AlHI2 adsorbed on the Mo(110) surface
functional: detailed balance with unit sticking on RPBE//rev-vdW-DF2
remark: the same calculation in rev-vdW-DF2 missed its lab check on binding energies; a bond is so stretched that an adsorbate may be little more than its pieces; some starts fell apart, so it may be short-lived
log10 k_des(200 °C) in s⁻¹: -12.3
log10 k_des(300 °C) in s⁻¹: -7.2
log10 k_des(400 °C) in s⁻¹: -3.7

atomic Cl adsorbed on Si-terminated tetragonal MoSi2(112)
functional: detailed balance with unit sticking on optB88-vdW//rev-vdW-DF2
remark: the same calculation in rev-vdW-DF2 missed its lab check on binding energies
log10 k_des(200 °C) in s⁻¹: -25.6
log10 k_des(300 °C) in s⁻¹: -18.7
log10 k_des(400 °C) in s⁻¹: -13.8